Calculated properties

compound, symmetry, method, calculated electronic band gap [eV]
BiTeSeCl4, P-1, HSE06+D3, 1.82